DFT results

gas-phase reaction BaCp2 + H2O → BaCp(OH) + CpH by transition-state theory on PBE0-D3(BJ) (remark: not checked against measurements; the saddle lies below the separated products; the barrier from the reactants' complex may be much higher) → log10 of the rate per molecule in s⁻¹ under 100 Pa of the co-reactant (200 °C) 0.0, log10 of the rate per molecule in s⁻¹ under 100 Pa of the co-reactant (300 °C) 0.5, log10 of the rate per molecule in s⁻¹ under 100 Pa of the co-reactant (400 °C) 0.8
adsorbate-free Ir (111) facet, O atom (bonded to C; O-C 1.17 Å; one of 3 alike) of intact adsorbed Mo(CO)6, adsorption density 0.98 nm⁻² by PBEsol ΔSCF on r²SCAN+rVV10 geometries (remark: not checked against measurements; at best metastable, as a reacted form is lower) → core-level O 1s binding-energy shift (relative to O bonded to C in gaseous hexacarbonylmolybdenum, after adding the adsorbate-free surface's work function) -2.94 eV
aqueous cleavage of the Si-F bond of Si(OSiH3)3-F (a cluster model of fluorinated SiO2) by acid hydrolysis with H3O⁺, extra explicit waters: 3, etchant: 1 M, mechanism: associative by PBE0-D3(BJ)/SMD//B3LYP-D4 (remark: this method missed its lab check; probably too high, as the hydronium must stay beside the bond) → Gibbs energy of the reactant complex relative to the separated reactants (25 °C) 44.9 kJ/mol, Gibbs energy of the first transition state relative to the separated reactants (Si-O forms, 25 °C) 82.9 kJ/mol, Gibbs energy of the intermediate relative to the separated reactants (adduct, 25 °C) 78.0 kJ/mol, Gibbs energy of the second transition state relative to the separated reactants (Si-F breaks and 2 H transfers, 25 °C) 109.4 kJ/mol, Gibbs energy of the product complex relative to the separated reactants (25 °C) 61.0 kJ/mol
(111) surface of TiN with a full oxygen overlayer where the next nitrogen layer would lie and hydrogen on every third oxygen atom, C atom (in C4H8O; bonded to H, C and O, and to O of the surface) of reacted butanal (turned into C4H9O2 (with OH from the slab, on Ti)), adsorption density 1.08 nm⁻² by r²SCAN on r²SCAN+rVV10 geometries (remark: an idealized termination; other products may be lower) → Bader charge of C (ground state) 0.93 e, Bader charge of C (with the core hole, counting its charge) -0.13 e, adsorbate's gain of Bader electrons with the core hole (which overstates the charge transfer) 0.92
InGaZnO4 quenched into the amorphous state at 270 K ps⁻¹, O atom (bonded to 2 In and 2 Ga at 1.82 to 2.62 Å), pristine, quenched model 2 by LAK on r²SCAN geometries (remark: such values missed their lab check; a learned potential made the glass) → quadrupole coupling C_Q of ¹⁷O 4.15 MHz
amorphous oxide with a metal composition of In:Ga:Zn = 1:3:6, O atom (bonded to 4 Zn; 3.38 Å from the defect) at an O vacancy (charge +2; the missing O was bonded to 1 Ga and 3 Zn; nearest metals Zn at 1.9 Å, Zn at 2.4 Å, Ga at 2.8 Å, Zn at 3.0 Å and Zn at 3.1 Å) by r2SCAN meta-GGA (remark: such values missed their lab check; a learned potential made the glass) → quadrupole coupling C_Q of ¹⁷O 1.66 MHz, field-gradient asymmetry η 0.77
amorphous HfO2 surface with an OH density of 6.7 nm⁻², reaction O-H* + HfCp(NMe2)3 → O-Hf(C5H5)(NMe2)2* + HNMe2 (HfCp(NMe2)3 = (cyclopentadienyl)tris(dimethylamido)hafnium) at a full inhibitor layer of aniline (bound by aniline + OH* → C6H6N* + H2O; 4.2 per nm²), supercell area of 1.19 nm² by HSE06-D3(BJ)//r²SCAN+rVV10 (remark: not checked against measurements; a surface atom is drawn up, over an unknown barrier; one patch of a glass that a learned potential made) → reaction energy (from the separated reactants to the separated products) 0.96 eV
Ruddlesden-Popper form of Ca2TiO4, stress-free, space group Pbca, the ideal Ruddlesden-Popper cell's axes a ≤ b by DFT-LDA (remark: not checked against measurements) → mean bond angle at the anions that join octahedra 156.4 degrees, largest deviation of a cell angle from 90° 0.1 degrees
(101)-oriented α-cristobalite SiO2 with a single-silanol surface concentration of 4.9 × 10¹⁴ cm⁻², C atom (in a molecule with no bond to the surface; bonded to H, 2 C and Ru; C-C 1.41 to 1.42 Å, C-Ru 2.22 Å; one of 6 alike) of intact adsorbed (benzene)(1,3-cyclohexadiene)ruthenium, adsorption density 0.61 nm⁻² by PBEsol ΔSCF on r²SCAN+rVV10 geometries (remark: not checked against measurements) → core-level C 1s binding-energy shift (relative to C bonded to H, 2 C and Ru in gaseous Ru(C6H6)(chd), 1.41, 1.42 and 2.24 Å from its heavy neighbours) 0.07 eV
P21/c monoclinic phase of ZrO2 with Gd dopants on 3.12% of cation sites and Nb co-dopants on 3.12%, cell and ions relaxed to zero stress, single Zr30GdNbO64 SQS cell by r²SCAN+rVV10 → mean Bader charge of Gd 2.20 e, mean Bader charge of Zr 2.68 e, mean Bader charge of Nb 2.87 e, mean Bader charge of O -1.34 e
short-circuited W(110)/Pca2_1-Hf0.5Zr0.5O2(001)/W(110) heterostructure, 8 cation planes thick, ordered alloy, bcc W strained to fit the film, abrupt single-domain model, polarization counted from cubic fluorite, with La in place of all the outermost cations and 1/2 O removed for each outermost cation at its top interface, at the bottom electrode by LDA on r²SCAN+rVV10 geometries (remark: the same calculation in r2SCAN+rVV10 missed its lab check; includes any change in the interface's bonding) → change in the electron barrier on polarization switching (pointing away from the electrode minus toward it) -0.38 eV
Mo (#229), C(i) diffusion by r2SCAN meta-GGA (remark: this method missed its lab check on diffusivities) → migration barrier for diffusion in three dimensions (without zero-point energy) 1.34 eV, migration barrier for diffusion in three dimensions (with zero-point energy) 1.30 eV